Simulation summary

At the DFT-r2SCAN level, Ba10CuZn4W5O30 (C2/m) shows a hole mass (along b) of 15 m_e and a hole mass (at 17° from the normal to the ab plane) of 21 m_e.